{"compound": "monoclinic HfO₂", "space_group": "No. 14", "system": "C-for-O substitution next to a Ta-for-Hf substitution (C_O–Ta_Hf), charge +2, spin 1/2, on the O site with 3 Hf at a mean 2.08 Å, about C1 symmetry, nucleus: Hf with 7 O at 2.04 to 2.30 Å, 3.07 Å from the atom with the most spin", "method": "HSE", "remark": "hardly checked against measurements for such a metal; the isotropic part lacks core polarization", "smallest-magnitude principal value of the ¹⁷⁷Hf hyperfine tensor [MHz]": 12.5, "intermediate-magnitude principal value of the ¹⁷⁷Hf hyperfine tensor [MHz]": 12.8, "principal component of A(¹⁷⁷Hf) with the largest absolute value [MHz]": 15.6}
{"compound": "SiO₂ (amorphous, surface OH: 4.1 nm⁻²)", "system": "band of the O-H stretch of hydrogen-bonded OH bonded to Si (the 2nd highest in wavenumber of 3 such; one mode per cell) at the reacting site after the step O-H* + SiMe3(OMe) → O-SiMe2(OMe)* + CH4, slab model with a cell area of 1.5 nm²", "method": "GGA-PBEsol", "remark": "not checked against measurements; one small patch, and a learned potential made the glass; the product may have lower forms; rough, from few k-points", "in-plane infrared intensity Ix + Iy per cell [km/mol]": 1800}